First-principles data

stibnite Sb2S3 [Pnma], P on the S site (P_S), site 4c at 0.38 0.25 0.56, in the growth that favours it most
functional: r2SCAN+rVV10 with HSE06 band edges
defect formation energy of the +3 charge state for EF at the valence band edge: -1.40 eV
defect formation energy of the +2 charge state for EF at the valence band edge: -0.12 eV
defect formation energy of the +1 charge state for EF at the valence band edge: -0.05 eV
defect formation energy of the 0 charge state for EF at the valence band edge: 1.19 eV
defect formation energy of the -1 charge state for EF at the valence band edge: 1.62 eV

tetragonal MgCdZn2Se4 [I-42m], Li on the Zn site (Li_Zn), in the growth that favours it most
functional: r2SCAN+rVV10 with HSE06 band edges
remark: further charges may be stable
defect formation energy of the +1 charge state for EF at the valence band edge: 1.40 eV
defect formation energy of the 0 charge state for EF at the valence band edge: 1.00 eV
defect formation energy of the -1 charge state for EF at the valence band edge: 1.36 eV